Simulation summary

A gallium vacancy defect (Vac_Ga) in glassy Ga40O60 (at.%) was studied in HSE06 (remark: this method missed its lab check; a learned potential made the glass), where its standard deviation over sites of the vertical charge transition level above the VBM, charge -2 to -3 equals 0.61 eV.
Within r2SCAN+rVV10, glassy Si24C31N28H17 (at.%, 2.138 g/cm3) (remark: a learned potential made the glass; this method failed its lab check; its conductivities tend to be low) is found to have an AF thermal conductivity at 100 K of 0.355 W m⁻¹ K⁻¹, an AF thermal conductivity at 150 K of 0.554 W m⁻¹ K⁻¹, an AF thermal conductivity at 200 K of 0.704 W m⁻¹ K⁻¹, an AF thermal conductivity at 250 K of 0.812 W m⁻¹ K⁻¹, an AF thermal conductivity at 400 K of 0.991 W m⁻¹ K⁻¹ and an AF thermal conductivity at 500 K of 1.05 W m⁻¹ K⁻¹.
glassy Ge49Sb12Se39 was studied in r2SCAN+rVV10 (remark: a learned potential made the glass), where its phonon heat capacity C_v(500 K) in the harmonic approximation equals 0.302 J/(g K) and its phonon heat capacity C_v(600 K) in the harmonic approximation equals 0.304 J/(g K).
glassy Ge34Si23Se43 was studied in r2SCAN+rVV10 (remark: a learned potential made the glass; this method failed its lab check; its conductivities tend to be low), where its AF thermal conductivity at 100 K equals 0.180 W m⁻¹ K⁻¹, its AF thermal conductivity at 150 K equals 0.196 W m⁻¹ K⁻¹, its AF thermal conductivity at 200 K equals 0.203 W m⁻¹ K⁻¹, its AF thermal conductivity at 250 K equals 0.207 W m⁻¹ K⁻¹, its AF thermal conductivity at 400 K equals 0.212 W m⁻¹ K⁻¹ and its AF thermal conductivity at 500 K equals 0.213 W m⁻¹ K⁻¹.